Ru_Si in NbSi2(10-12) (Si-terminated, top-plane site), Ru does not stay on-site when relaxed
functional: BEEF-vdW on rescaled rev-vdW-DF2 geometries
remark: the same calculation in rev-vdW-DF2 missed its lab check on pure metals
substitutional energy of Ru at the Si site (μ_Ru and μ_Si from the pure solids): 1.69 eV
E_seg (vs. equivalent site 4.1 Å deep, negative when this site is preferred): -0.15 eV

aluminum (Al) (space group Fm-3m), free-standing 0.69 nm thick (111) film, thickness: 3 atomic layers, top-side adsorbate: ordered Cl at 7.3 atoms/nm², temperature: 300 K, transport direction: [10-1]
functional: PBEsol on rescaled r2SCAN geometries
remark: not checked against measurements; partly reconstructed from the ideal cut; the adsorbed atoms are so close that they probably repel and overlap
ballistic conductance per unit width at E − EF = -0.2 eV: 12.7 G₀/nm
ballistic conductance per unit width at E − EF = -0.1 eV: 13.1 G₀/nm
ballistic conductance per unit width at E − EF = +0.1 eV: 13.9 G₀/nm
ballistic conductance per unit width at E − EF = +0.2 eV: 14.0 G₀/nm

HfO2 (space group Pca21), vacancy of Hf, net spin 1 μB at charge -1 and 0 μB at charge -2
functional: DD-r2SCAN
offset ΔQ of the potential energy curve minima for charge states -1 and -2: 3.00 amu^½ Å
max. atomic displacement, -1/-2: 0.24 angstrom

gas-phase dissociation Mn(MeCp)(CO) → Mn(MeCp) + CO
functional: ωB97M-V//ωB97X-D3(BJ)
remark: not checked against measurements
ΔE_diss(0 K): 0.67 eV

monoclinic gallium oxide, Mg incorporated on the Ga sublattice paired with a H interstitial, charge +1, spin 1/2, on the Ga site with 6 O at a mean 2.00 Å, about C1 symmetry, nucleus: Ga with 6 O at 1.93 to 2.11 Å, 2.11 Å from the atom with the most spin
functional: PBEsol on HSE06 geometries
remark: the isotropic part lacks core polarization
A_iso(⁶⁹Ga): -39.8 MHz
axial hyperfine coupling constant b of ⁶⁹Ga (with A∥ = a + 2b): -0.46 MHz

amorphous SiO2 of ordinary density, built by bond switching, one NH3 molecule, at one cell's lowest site, centred 2.31 Å from the nearest atom of the undisturbed glass, closest contact N to Si 2.05 Å, at rest
functional: r2SCAN+rVV10
remark: the glass is a bond-switching model
highest harmonic frequency of the guest (host atoms fixed): 3530 cm-1
harmonic vibrational frequency of the guest's 2nd highest mode with the glass atoms frozen: 3510 cm-1
3rd highest harmonic frequency of the guest (host atoms fixed): 3400 cm-1
4th highest harmonic vibrational wavenumber of the guest in the rigid glass: 1630 cm-1
5th highest harmonic vibrational wavenumber of the guest in the rigid glass: 1620 cm-1
6th highest harmonic vibrational wavenumber of the guest in the rigid glass: 1280 cm-1

clean NiAl(110) surface, adsorbed atomic N, at a coverage of 1.08/nm²
functional: r2SCAN on r2SCAN+rVV10 geometries
remark: a bond of the surface opens
work function (WF) of the surface with the adsorbed species: 4.71 eV

the gas-phase dissociation ZnCl2(PH3) → ZnCl2 + PH3
functional: PBE0-D3(BJ)//ωB97X-D3(BJ)
remark: not checked against measurements
ΔE_diss(0 K): 0.46 eV

ZrF3 + CH3F abstraction channel of the gas-phase ZrF4 + CH3 reaction
functional: PW6B95-D3(BJ)//ωB97X-D3(BJ)
remark: the same calculation in ωB97M-V missed its lab check on activation energies
activation enthalpy ΔH‡ at 298 K for the doublet pathway from isolated reactants: 179.2 kJ/mol

adsorbate-free Ir(111), Cl atom (bonded to Si, and to Ir of the surface; one of 3 alike) of intact adsorbed SiCl4, at a coverage of 0.98/nm²
functional: r2SCAN+rVV10
remark: at best metastable, as a reacted form is lower
Cl-Si bond distance: 2.35 angstrom
adsorbate–substrate bond distance d(Cl–Ir): 2.42 angstrom
z coordinate relative to the highest non-hydrogen atom of the slab without adsorbate: 2.5 angstrom

gas-phase ion-pair dissociation e⁻ + MoOBr → MoO⁺ + Br⁻ + e⁻
functional: B2GP-PLYP-D3(BJ)//ωB97X-D3(BJ)
remark: not checked against measurements; a ground state's spin is unsure
thermodynamic threshold energy at 0 K: 8.36 eV

gas-phase reaction RhO2 → Rh + O2
functional: CCSD(T)//PBE0-D3(BJ)
remark: the same calculation in ωB97M-V missed its lab check on main-group barriers; the saddle lies below the separated products; a large T1 diagnostic; the program warned about an electronic state
ΔH‡_298 (single step): 364.4 kJ/mol

cubic BAs (space group F-43m), F on As's site, charge +1, 1 unpaired electron, F relaxed off the site
functional: r2SCAN meta-GGA
F displacement from the ideal lattice site: 0.67 angstrom

a-Ta2O5 (4.7 OH/nm²), reaction OH* + EtOH → OEt* + H2O (EtOH = ethanol), surface cell area 1.27 nm²
functional: HSE06-D3(BJ)//r2SCAN+rVV10
remark: not checked against measurements; one patch of a glass that a learned potential made; the slab has a lower form
energy of the adsorbed products relative to the separated reactants: -0.90 eV
reaction energy to the fully separated products, referenced to the separated reactants: -0.34 eV
reaction energy for desorption of the gaseous product: 0.56 eV

cubic indium oxide, Ti incorporated on the In sublattice paired with the O self-interstitial, charge 0, spin 1/2, on the In site with 6 O at a mean 2.19 Å, about C1 symmetry, nucleus: In with 6 O at 2.12 to 2.27 Å, 2.64 Å from the atom with the most spin
functional: DD-PBE0 on HSE06 geometries
remark: this charge is never the stable one
Voronoi spin population of the atom: 0.002 electrons

clean platinum (111) surface, MoO2Cl2 adsorbed on a full inhibitor layer of butanethiol (bound by BuSH → C4H9S* + ½ H2; 5.4 per nm²), less one molecule per cell,, supercell area 1.67 nm², p_gas = 10 Pa
functional: transition-state theory on rev-vdW-DF2//r2SCAN+rVV10
remark: not checked against measurements; it binds more strongly between the inhibitors; rates may be too high at low temperature; the adsorbed precursor is ionized, so this holds only at about one per cell; with estimated vibrations
log10 of the equilibrium site occupancy (fraction of sites) by the intact molecule at 400 °C, neglecting reactions: -6.2